Q: What does r²SCAN shifted to the HSE06 gap give for GaPO3S in P1, no. 1?
A: The direct optical absorption onset E_onset at 1 μm⁻¹ is 5.81 eV, the theoretical optical absorption onset relative to Eg is 0.65 eV, the direct optical absorption onset E_onset at 10 μm⁻¹ is 6.35 eV, the direct absorption coefficient at 589 nm is 0.00 per μm and the ideal solar cell efficiency for a 0.5 μm thick absorber with direct absorption only is 0.0 %.

Task: estimate the r²SCAN shifted to the HSE06 gap+SOC result for Pb7Cl2F12 in P-6.
Answer: direct optical absorption onset E_onset at 1 μm⁻¹ 5.00 eV, theoretical optical absorption onset relative to Eg 0.06 eV, direct optical absorption onset E_onset at 10 μm⁻¹ 5.26 eV, direct absorption coefficient at 589 nm 0.00 per μm and ideal solar cell efficiency for a 0.5 μm thick absorber with direct absorption only 0.0 %

Task: estimate the r²SCAN+U shifted to the HSE06 gap result for VCrPbO5 in C2/c, no. 15.
Answer: direct optical absorption onset E_onset at 1 μm⁻¹ 3.09 eV, theoretical optical absorption onset relative to Eg 0.48 eV, direct optical absorption onset E_onset at 10 μm⁻¹ 3.48 eV, direct absorption coefficient at 589 nm 0.00 per μm and ideal solar cell efficiency for a 0.5 μm thick absorber with direct absorption only 3.1 %

Task: estimate the r²SCAN+rVV10 shifted to the HSE06 gap result for CaSeO3 (calcium selenite) in P21/c, no. 14.
Answer: direct optical absorption onset E_onset at 1 μm⁻¹ 6.00 eV, theoretical optical absorption onset relative to Eg 0.34 eV, direct optical absorption onset E_onset at 10 μm⁻¹ 6.30 eV, direct absorption coefficient at 589 nm 0.00 per μm and ideal solar cell efficiency for a 0.5 μm thick absorber with direct absorption only 0.0 %

Task: estimate the r²SCAN shifted to the HSE06 gap result for WRb3O3F3 in R3, no. 146.
Answer: direct optical absorption onset E_onset at 1 μm⁻¹ 6.28 eV, theoretical optical absorption onset relative to Eg 0.12 eV, direct optical absorption onset E_onset at 10 μm⁻¹ 6.36 eV, direct absorption coefficient at 589 nm 0.00 per μm and ideal solar cell efficiency for a 0.5 μm thick absorber with direct absorption only 0.0 %

Q: What does r²SCAN+rVV10 shifted to the HSE06 gap give for NaCaScBr6 in P-31c?
A: The direct optical absorption onset E_onset at 1 μm⁻¹ is 4.61 eV, the theoretical optical absorption onset relative to Eg is 0.12 eV, the direct optical absorption onset E_onset at 10 μm⁻¹ is 4.68 eV, the direct absorption coefficient at 589 nm is 0.00 per μm and the ideal solar cell efficiency for a 0.5 μm thick absorber with direct absorption only is 0.0 %.

Task: estimate the r²SCAN+rVV10 shifted to the HSE06 gap result for C6H4Cl8N2P4 in P21/c, no. 14.
Answer: direct optical absorption onset E_onset at 1 μm⁻¹ 4.35 eV, theoretical optical absorption onset relative to Eg 0.09 eV, direct optical absorption onset E_onset at 10 μm⁻¹ 4.65 eV, direct absorption coefficient at 589 nm 0.00 per μm and ideal solar cell efficiency for a 0.5 μm thick absorber with direct absorption only 0.0 %

Q: What does r²SCAN+rVV10 shifted to the HSE06 gap give for Sr2SiSe4 in Pnma, no. 62?
A: The direct optical absorption onset E_onset at 1 μm⁻¹ is 3.78 eV, the theoretical optical absorption onset relative to Eg is 0.34 eV, the direct optical absorption onset E_onset at 10 μm⁻¹ is 4.13 eV, the direct absorption coefficient at 589 nm is 0.00 per μm and the ideal solar cell efficiency for a 0.5 μm thick absorber with direct absorption only is 0.7 %.

Task: estimate the r²SCAN shifted to the HSE06 gap+SOC result for CaFr2I2Cl2 in I4/mmm, no. 139.
Answer: direct optical absorption onset E_onset at 1 μm⁻¹ 4.95 eV, theoretical optical absorption onset relative to Eg 0.10 eV, direct optical absorption onset E_onset at 10 μm⁻¹ 5.44 eV, direct absorption coefficient at 589 nm 0.00 per μm and ideal solar cell efficiency for a 0.5 μm thick absorber with direct absorption only 0.0 %

Q: What does r²SCAN shifted to the HSE06 gap give for BaCN2 (barium carbodiimide) in R-3m, no. 166?
A: The direct optical absorption onset E_onset at 1 μm⁻¹ is 5.17 eV, the theoretical optical absorption onset relative to Eg is 1.16 eV, the direct optical absorption onset E_onset at 10 μm⁻¹ is 5.35 eV, the direct absorption coefficient at 589 nm is 0.00 per μm and the ideal solar cell efficiency for a 0.5 μm thick absorber with direct absorption only is 0.0 %.

Q: What does r²SCAN+rVV10 shifted to the HSE06 gap give for C8H15N5O8 in P-1, no. 2?
A: The direct optical absorption onset E_onset at 1 μm⁻¹ is 5.28 eV, the theoretical optical absorption onset relative to Eg is 0.49 eV, the direct optical absorption onset E_onset at 10 μm⁻¹ is 5.56 eV, the direct absorption coefficient at 589 nm is 0.00 per μm and the ideal solar cell efficiency for a 0.5 μm thick absorber with direct absorption only is 0.0 %.

Task: estimate the r²SCAN+rVV10 shifted to the HSE06 gap result for RhTlCl6 in C2, no. 5.
Answer: direct optical absorption onset E_onset at 1 μm⁻¹ 2.96 eV, theoretical optical absorption onset relative to Eg 0.10 eV, direct optical absorption onset E_onset at 10 μm⁻¹ 3.21 eV, direct absorption coefficient at 589 nm 0.00 per μm and ideal solar cell efficiency for a 0.5 μm thick absorber with direct absorption only 4.8 %

Task: estimate the r²SCAN+rVV10 shifted to the HSE06 gap result for HfRb2S3 in Cmcm, no. 63.
Answer: direct optical absorption onset E_onset at 1 μm⁻¹ 2.86 eV, theoretical optical absorption onset relative to Eg 0.03 eV, direct optical absorption onset E_onset at 10 μm⁻¹ 3.06 eV, direct absorption coefficient at 589 nm 0.00 per μm and ideal solar cell efficiency for a 0.5 μm thick absorber with direct absorption only 6.2 %

Task: estimate the r²SCAN shifted to the HSE06 gap result for Y2Zr8O19 in P-4m2.
Answer: direct optical absorption onset E_onset at 1 μm⁻¹ 4.70 eV, theoretical optical absorption onset relative to Eg 1.03 eV, direct optical absorption onset E_onset at 10 μm⁻¹ 5.53 eV, direct absorption coefficient at 589 nm 0.00 per μm and ideal solar cell efficiency for a 0.5 μm thick absorber with direct absorption only 0.0 %

Task: estimate the r²SCAN+U+rVV10 shifted to the HSE06 gap result for VInRbCl6 in P-31c, no. 163.
Answer: direct optical absorption onset E_onset at 1 μm⁻¹ 3.14 eV, theoretical optical absorption onset relative to Eg 0.18 eV, direct optical absorption onset E_onset at 10 μm⁻¹ 3.27 eV, direct absorption coefficient at 589 nm 0.00 per μm and ideal solar cell efficiency for a 0.5 μm thick absorber with direct absorption only 2.3 %

Task: estimate the r²SCAN shifted to the HSE06 gap result for Rb2BeGeO4 in Fddd.
Answer: direct optical absorption onset E_onset at 1 μm⁻¹ 5.83 eV, theoretical optical absorption onset relative to Eg 0.42 eV, direct optical absorption onset E_onset at 10 μm⁻¹ 6.63 eV, direct absorption coefficient at 589 nm 0.00 per μm and ideal solar cell efficiency for a 0.5 μm thick absorber with direct absorption only 0.0 %

Q: What does r²SCAN shifted to the HSE06 gap give for Cu2Te2O5Cl2 in P-4, no. 81?
A: The direct optical absorption onset E_onset at 1 μm⁻¹ is 3.48 eV, the theoretical optical absorption onset relative to Eg is 0.07 eV, the direct optical absorption onset E_onset at 10 μm⁻¹ is 3.65 eV, the direct absorption coefficient at 589 nm is 0.00 per μm and the ideal solar cell efficiency for a 0.5 μm thick absorber with direct absorption only is 1.3 %.

Task: estimate the r²SCAN shifted to the HSE06 gap result for CsAuI4O12 in C2, no. 5.
Answer: direct optical absorption onset E_onset at 1 μm⁻¹ 3.73 eV, theoretical optical absorption onset relative to Eg 0.02 eV, direct optical absorption onset E_onset at 10 μm⁻¹ 3.91 eV, direct absorption coefficient at 589 nm 0.00 per μm and ideal solar cell efficiency for a 0.5 μm thick absorber with direct absorption only 0.4 %

Q: What does r²SCAN+rVV10 shifted to the HSE06 gap give for CaSe (calcium monoselenide) in R3m, no. 160?
A: The direct optical absorption onset E_onset at 1 μm⁻¹ is 3.79 eV, the theoretical optical absorption onset relative to Eg is 0.66 eV, the direct optical absorption onset E_onset at 10 μm⁻¹ is 3.90 eV, the direct absorption coefficient at 589 nm is 0.00 per μm and the ideal solar cell efficiency for a 0.5 μm thick absorber with direct absorption only is 0.2 %.

Q: What does r²SCAN shifted to the HSE06 gap give for TcLi2Na2O4 in C2/m, no. 12?
A: The direct optical absorption onset E_onset at 1 μm⁻¹ is 3.13 eV, the theoretical optical absorption onset relative to Eg is 0.08 eV, the direct optical absorption onset E_onset at 10 μm⁻¹ is 3.89 eV, the direct absorption coefficient at 589 nm is 0.00 per μm and the ideal solar cell efficiency for a 0.5 μm thick absorber with direct absorption only is 2.2 %.

Task: estimate the r²SCAN+rVV10 shifted to the HSE06 gap result for Ra2OBrF in P3m1, no. 156.
Answer: direct optical absorption onset E_onset at 1 μm⁻¹ 4.36 eV, theoretical optical absorption onset relative to Eg 0.71 eV, direct optical absorption onset E_onset at 10 μm⁻¹ 5.01 eV, direct absorption coefficient at 589 nm 0.00 per μm and ideal solar cell efficiency for a 0.5 μm thick absorber with direct absorption only 0.0 %

Task: estimate the r²SCAN shifted to the HSE06 gap result for reedmergnerite (NaSi3BO8).
Answer: direct optical absorption onset E_onset at 1 μm⁻¹ 8.21 eV, theoretical optical absorption onset relative to Eg 1.04 eV, direct optical absorption onset E_onset at 10 μm⁻¹ 9.20 eV, direct absorption coefficient at 589 nm 0.00 per μm and ideal solar cell efficiency for a 0.5 μm thick absorber with direct absorption only 0.0 %

Q: What does r²SCAN shifted to the HSE06 gap give for YBO3 in Cmcm?
A: The direct optical absorption onset E_onset at 1 μm⁻¹ is 7.32 eV, the theoretical optical absorption onset relative to Eg is 0.24 eV, the direct optical absorption onset E_onset at 10 μm⁻¹ is 7.78 eV, the direct absorption coefficient at 589 nm is 0.00 per μm and the ideal solar cell efficiency for a 0.5 μm thick absorber with direct absorption only is 0.0 %.

Q: What does r²SCAN shifted to the HSE06 gap give for MoO3 (molybdic anhydride) in P63, no. 173?
A: The direct optical absorption onset E_onset at 1 μm⁻¹ is 3.88 eV, the theoretical optical absorption onset relative to Eg is 0.31 eV, the direct optical absorption onset E_onset at 10 μm⁻¹ is 3.94 eV, the direct absorption coefficient at 589 nm is 0.00 per μm and the ideal solar cell efficiency for a 0.5 μm thick absorber with direct absorption only is 0.1 %.